DFT results

## PtTe (space group R-3m), Sb substituting for Te, 1 in 14
r²SCAN+D3(BJ) results
D(E) averaged from about 0.4 eV below to about 0.4 eV above E$_{F}$: 0.430 states/eV per atom

## TaSn$_{4}$S$_{10}$ (space group P$\bar{3}$m1), point defect V$_{\mathrm{Sn}}^{0}$ (site 2 of 2), 45-site supercell
PBE+rVV10L results
D(E) averaged from about 0.4 eV below to about 0.4 eV above E$_{F}$: 0.427 states/eV per atom

## ordered Zr$_{0.5}$Ti$_{0.5}$Si (space group Pmn2$_{1}$), point defect Hf$_{\mathrm{Zr}}$, Hf doping level: 25%
GGA-PBE results
D(E) averaged from about 0.4 eV below to about 0.4 eV above E$_{F}$: 0.379 states/eV per atom

## delta-AuSn (space group P63/mmc), Cu substituting for Au, 25% Cu
GGA-PBE results
D(E) averaged from about 0.4 eV below to about 0.4 eV above E$_{F}$: 0.362 states/eV per atom

## LaPtSi3 (space group Fmm2)
GGA-PBE results
D(E) averaged from about 0.4 eV below to about 0.4 eV above E$_{F}$: 0.309 states/eV per atom

## NbMoCN (space group P3m1), point defect Sb$_{\mathrm{Mo}}$, Sb doping level: 25%
GGA-PBE results
D(E) averaged from about 0.4 eV below to about 0.4 eV above E$_{F}$: 0.451 states/eV per atom

## NiRh2Te4 (space group Cm)
GGA-PBEsol results
D(E) averaged from about 0.4 eV below to about 0.4 eV above E$_{F}$: 0.613 states/eV per atom
Rh$_{3}$Te$_{4}$–Ni$_{3}$Te$_{4}$ mixing energy (C2/m endmembers as reference): 0.497 meV per atom

## TaMoN2 (space group P3), In substituting for Mo (site 2 of 3), 1 in 9
r²SCAN results
D(E) averaged from about 0.4 eV below to about 0.4 eV above E$_{F}$: 0.418 states/eV per atom

## NiRu$_{3}$Al$_{4}$ (space group Im$\bar{3}$m), point defect Pt$_{\mathrm{Ni}}$, site fraction 1/4
GGA-PBEsol results
remark: doubtful
D(E) averaged from about 0.4 eV below to about 0.4 eV above E$_{F}$: 0.517 states/eV per atom

## TiTaSi$_{4}$ (space group C2), point defect Al$_{\mathrm{Si}}$ (site 1 of 4), site fraction 1/20
GGA-PBEsol results
D(E) averaged from about 0.4 eV below to about 0.4 eV above E$_{F}$: 0.370 states/eV per atom

## tantalum diboride (TaB$_{2}$) (space group Cmmm)
rSCAN results
D(E) averaged from about 0.4 eV below to about 0.4 eV above E$_{F}$: 0.313 states/eV per atom

## AlAg (space group P4/mmm)
GGA-PBE results
D(E) averaged from about 0.4 eV below to about 0.4 eV above E$_{F}$: 0.358 states/eV per atom
direction-averaged Drude plasma frequency: 8.528 eV
ħω_p,ab: 8.530 eV
ω$_{p}$ ∥ c: 8.525 eV
product of resistivity and electron mean free path, averaged over directions: 8.005 10⁻¹⁶ Ω m²
resistivity–mean free path product in the basal plane: 7.872 10⁻¹⁶ Ω m²

## HfTiN2 (space group P4/mmm), P substituting for N (next to 2 Hf and 4 Ti), 25% P
AM05 results
D(E) averaged from about 0.4 eV below to about 0.4 eV above E$_{F}$: 0.481 states/eV per atom

## B2 CuZn, point defect Li$_{\mathrm{Zn}}$, Li doping level: 25%
PBEsol+D3(BJ) results
D(E) averaged from about 0.4 eV below to about 0.4 eV above E$_{F}$: 0.264 states/eV per atom

## RuPdSi$_{4}$ (space group R$\bar{3}$m), point defect V$_{\mathrm{Si}}^{0}$ (4-fold site), 24-site supercell
GGA-PBE results
remark: doubtful
D(E) averaged from about 0.4 eV below to about 0.4 eV above E$_{F}$: 0.389 states/eV per atom

## MoSiC$_{2}$ (space group R3m)
MS2 results
D(E) averaged from about 0.4 eV below to about 0.4 eV above E$_{F}$: 0.450 states/eV per atom